crystal; space group; system; method; remark; result
Ti2Co3Si; P6_3/mmc, hexagonal; substitutional Zr impurity at the Ti site, 1 in 12; r²SCAN; -; ΔE_sub 0.13 eV
PdCu3; P6_3/mmc, hexagonal; (10-10) surface, 9.0 Å film; HISS; -; density of states N(E) averaged over approximately EF ± 0.2 eV 0.188 states/eV per atom
Ba2Cu2SSe2; C2/m, monoclinic; substitutional Mg impurity at the Cu site, 1 in 8; r²SCAN; -; ΔE_sub -0.59 eV
KP (potassium monophosphide); P2_12_12_1, orthorhombic; -; MS-PBEl; doubtful: it includes the strain energy of another functional's geometry; E_form -0.44 eV per atom
Cd2HgSeTe2; Cmc2_1, orthorhombic; substitutional Bi impurity at the Se site, 1 in 6; r²SCAN; -; ΔE_sub 2.06 eV
inverse Heusler Fe2CoSi; F-43m, cubic; -; PET-OMat-S (machine-learned potential); -; cell volume per atom 11.0 Å^3/atom
fluorite-type PtIn2; -; -; r2SCAN+SOC; -; "density of states N(E) averaged over approximately EF ± 0.2 eV 0.370 states/eV per atom; mean Fermi velocity ⟨vF⟩ 11.33 10⁵ m/s"
ordered Ga0.8Al0.2P0.6Sb0.4; Cm, monoclinic; -; LDA; -; calculated direct band gap 0.554 eV
La2Ni2Ag; P4/mbm, tetragonal; -; PBEsol; -; "density of states N(E) averaged over approximately EF ± 0.2 eV 0.688 states/eV per atom; modulus of rigidity (Hill average) 22.05 GPa; Young's modulus (Voigt–Reuss–Hill average) 60.07 GPa; single-crystal elastic constant C11 88.14 GPa; single-crystal elastic constant C12 65.80 GPa; single-crystal elastic constant C13 58.79 GPa"
FeGeOSe; Pca2_1, orthorhombic; nanosheet, 1 layer; r²SCAN; not the ground state; maximum site-projected spin moment 3.395 μ_B
Ta4Pt5Zn; P4/mmm, tetragonal; (101) surface, 11.1 Å film; GAM; doubtful: it includes the strain energy of another functional's geometry; surface energy γ 2.65 J/m²
Ba2Se3; P-1, triclinic; -; GAM; doubtful: it relaxed to a cell whose proportions differ from the given one's by over 8%; calculated direct band gap 1.375 eV
CaYO4; Cm; -; TASK; -; calculated bandgap 0.00 eV
ScZr5Ru4; P4/mmm, tetragonal; (101) surface, 12.7 Å film; r2SCAN+rVV10; -; density of states N(E) averaged over approximately EF ± 0.2 eV 0.796 states/eV per atom
Ba4Sr3Ca2; C2/m, monoclinic; -; PET-MAD-S 1.6 (machine-learned potential); -; E_form 0.02 eV per atom
Sc3Cu2Al7; C2/m, monoclinic; substitutional Ge impurity at the Al site (6-fold site), 1 in 21; PBEsol; -; density of states N(E) averaged over approximately EF ± 0.4 eV 0.400 states/eV per atom
Ba5AuAg4; P4/mmm, tetragonal; neutral Ba monovacancy (site 1 of 3), 40-atom cell; r2SCAN+SOC; -; density of states N(E) averaged over approximately EF ± 0.4 eV 0.761 states/eV per atom
MnCo4Ga3; R-3m, rhombohedral; neutral Mn monovacancy, 32-atom cell, from the pure elements; r²SCAN; -; defect formation enthalpy ΔHf 2.73 eV
Zn3In2Ge3N8; Pm; neutral N vacancy (site 2 of 8), 32-atom cell; LDA; doubtful; "net spin magnetization integrated over the cell 0.176 μ_B; maximum site-projected spin moment 0.036 μ_B"
IrRh2; I41/amd; (001) surface, 22.8 Å film; r²SCAN; -; "average nearest-neighbor distance ⟨dNN⟩ 2.665 Å; z_max − z_min of the slab's atomic positions 20.87 Å; min. internuclear distance 2.615 Å"
GaAl2PSb2; Imm2, orthorhombic; (100) surface, 10.5 Å film; vdW-DF2; doubtful: it includes the strain energy of another functional's geometry; surface energy γ 0.55 J/m²
MnAu3; P6_3/mmc, hexagonal; -; optPBE-vdW; not the ground state; net magnetization 1.07 μB/atom
Rb3RhCl6; P-3m1, trigonal; -; HSE06; -; E_form -1.63 eV per atom
Ag2Cu2Al3; R3m, rhombohedral; neutral Ag monovacancy (next to 9 Ag and 3 Cu), 28-atom cell; LDA; -; density of states N(E) averaged over approximately EF ± 0.4 eV 0.294 states/eV per atom
K2Pb2O3; I2_13, cubic; neutral K monovacancy, 28-atom cell, from the pure elements; SevenNet-0+D3(BJ) (machine-learned potential); -; defect formation enthalpy ΔHf 2.71 eV
CsNa2H3; Immm, orthorhombic; (010) surface, 9.5 Å film; LDA; doubtful: it includes the strain energy of another functional's geometry; surface energy γ 0.37 J/m²
Ti3Co2Cu3; P-62m, hexagonal; substitutional Pd impurity at the Cu site, 1 in 9; PBEsol; -; density of states N(E) averaged over approximately EF ± 0.4 eV 0.702 states/eV per atom
AgGaP2S6; C2, monoclinic; -; HSE06+D3; -; cell volume per atom 20.9 Å^3/atom
Ra2PbTeO6; Fm-3m; In substituting for Pb, 1 in 4; r²SCAN; -; "a-axis lattice constant 8.692 Å; mean dopant-site bond length (CN = 6) 2.297 Å; volume change per atom -2.097 %"
tetragonal SRO; I4/mcm, tetragonal; substitutional Cr impurity at the Ru site, 1 in 8; r²SCAN; doubtful; "density of states N(E) averaged over approximately EF ± 0.4 eV 0.261 states/eV per atom; net spin magnetization integrated over the cell 17.98 μ_B; maximum site-projected spin moment 2.482 μ_B"
RuAg2O2F4; C2/m, monoclinic; -; LDA; -; electron band mass 3.08 mₑ
HfTaVC2; R3m, rhombohedral; (11-20) surface, 7.8 Å film; HSE03; -; electron work function 3.21 eV